Within PBEsol, the hexagonal close-packed aluminum(10-10) surface (14.8 Å film) is found to have a work function Φ of 4.28 eV. Measurements on Al (Fm-3m) find a work function of 4.28 eV (clean metal electrode). Within optB88-vdW, hafnium titanate (P21212) is found to have a calculated largest spacing between adjacent energy levels near the Fermi level of 2.659 eV and a calculated energy gap between occupied and unoccupied states of 2.659 eV. In experiments on HfTiO4 (orthorhombic, Pbcn), the optical gap is 3.42 eV (nanostructure, nanocrystalline sputtered film, allowed indirect transition, optical transmission). Within LDA, a 2D slab of α-mercurous molybdate (2 layers) is found to have a me* of 0.50 m_e. Within PBE+D3(BJ), the neutral Nb(Ti) defect in Nb1 S4 Ti1 (P-6m2) (24-atom cell) (remark: doubtful) is found to have a density of states N(E) averaged over approximately EF ± 0.4 eV of 0.636 states/eV per atom. Within SevenNet-0 (machine-learned potential), C1 N2 Nb1 Ti2 (Immm) is found to have a bulk modulus B0 of 296 GPa. Within PBEsol, the S1 Se1 Sn2(1 0 0) surface (Pmn21) (8.2 Å film) is found to have a CBM depth below vacuum of 4.15 eV. A 2D slab of Ga1 In1 Se1 Te1 (P3m1) (2 layers) was studied in PET-OMAD-S+D3(BJ) (machine-learned potential), where its cleaving energy equals 0.39 J/m^2. Within LDA, O4 Si1 Sn1 (Cmmm) (remark: doubtful: it includes the strain energy of another functional's geometry) is found to have a formation energy from the elements of -2.50 eV per atom. Cd1 Mg1 Se2 (P63mc) was studied in PBE, where its unit cell dimension a equals 4.316 angstrom, its unit-cell parameter c equals 14.06 angstrom, its mass density equals 4.314 g/cm3, its mean nearest-neighbour distance equals 2.620 angstrom and its shortest interatomic distance equals 2.599 angstrom. the Al4 Cu1 Ru1(1 0 0) surface (P4/nmm) (6.2 Å film) was studied in PBE, where its mean nearest-neighbour distance equals 2.482 angstrom, its separation of the film's two opposite outermost atomic planes equals 4.304 angstrom and its shortest interatomic distance equals 2.464 angstrom. A 2D slab of S1 Sb4 Se1 Te4 (Pm) (2 layers) was studied in PBE+D3 (remark: doubtful), where its CBM depth below vacuum equals 4.91 eV. Within rSCAN, Si6GeC3Sn2 (Cm) (remark: doubtful) is found to have a density of states N(E) averaged over approximately EF ± 0.4 eV of 0.092 states/eV per atom. A 2D slab of Al2 Ga1 In3 Se6 was studied in PET-MAD-S 1.6 (machine-learned potential), where its formation energy from the elements equals -0.72 eV per atom. The neutral Va(Hf) defect in C1 Hf1 N2 Zr2 (P3m1) (24-atom cell, from the pure elements) was studied in BLYP (remark: doubtful: it includes the strain energy of another functional's geometry), where its energy of formation equals 4.05 eV. the rock-salt lithium chloride(1 1 0) surface (7.2 Å film) was studied in PBE+D3(BJ), where its ionization energy equals 6.79 eV. Within revPBE, As substituting for Se in Cd2HgSeTe2 (P3m1) (1 in 4) (remark: doubtful: it includes the strain energy of another functional's geometry) is found to have a substitution energy of 1.73 eV.